Calculations on monoclinic La2ScZrSb4 in #10 with r²SCAN+rVV10 yield a R(450 nm) of 42 %, a R(550 nm) of 42 %, a R(633 nm) of 44 % and a R(650 nm) of 44 %.
Calculations on trigonal Ca3Pd9B2As in #164 with DFT (r2SCAN) yield a bare conduction-electron plasma energy Ep of 2.06 eV, a minimum unscreened plasma energy over polarizations of 1.89 eV, a lowest volume plasmon energy Ep of 11.17 eV, a localised surface plasmon Q factor (−ε1/ε2) for 633 nm light of 0.09, a percentage of solar radiation absorbed by an opaque slab of 43 % and a luminous transmittance T_lum for a 10 nm thin film of 30 %.
Calculations on KTlAgCl4 in Cmcm with r²SCAN+rVV10 yield a hyperbolic bandwidth of 0.21 eV and an avg. Im ε_inter for λ from 800 to 2500 nm of 6.4.
With DFT (r2SCAN), we obtain for hexagonal Sc3Zr3RuTe2 in #189 an imaginary part of the interband dielectric function at 3 eV of 13 and an imaginary part of the interband dielectric function at 5 eV of 7.2.
With DFT (r2SCAN), we obtain for Sr2MgPt2Sn3 in Cm an average atomic basin volume of strontium from Bader analysis of 19.9 Å³, an average atomic basin volume of magnesium from Bader analysis of 8.6 Å³, an average atomic basin volume of platinum from Bader analysis of 31.4 Å³ and an average atomic basin volume of tin from Bader analysis of 28.5 Å³.
With DFT (r2SCAN), we obtain for orthorhombic V3Cr3Mn2 in #47 (remark: may be wrong, to judge by measurements) a Curie temperature of 2660 K, a mean-field ordering temperature of 3640 K, a Curie–Weiss temperature of -7190 K and a total magnon bandwidth W_mag of 928 meV.
Calculations on monoclinic zinc pyroarsenate in #15 with DFT (r2SCAN) yield an electron effective mass of 0.35 m_e.
Calculations on monoclinic AgCrTiS4 in #10 with DFT (r2SCAN) yield a second-order elastic constant C46 of 4.3 GPa.
With DFT (r2SCAN), we obtain for tetragonal Cs2RhCl2F4 in #139 a me* along c of 39 m_e.
With DFT (r2SCAN), we obtain for tetragonal ZrTiSn in #139 a mean atoms-in-molecules (AIM) charge on Zr of 1.22 e, a mean atoms-in-molecules (AIM) charge on Ti of 0.72 e and a mean atoms-in-molecules (AIM) charge on Sn of -1.94 e.
With r²SCAN+U+rVV10, we obtain for Mn(H2PO4)2·2H2O in P21/c a mean atoms-in-molecules (AIM) charge on Mn of 1.63 e, a mean atoms-in-molecules (AIM) charge on H of 0.66 e, a mean atoms-in-molecules (AIM) charge on P of 3.88 e and a mean atoms-in-molecules (AIM) charge on O of -1.47 e.
With DFT (r2SCAN), we obtain for monoclinic magnesium germanium nitride in #8 an electron effective mass of 0.24 m_e.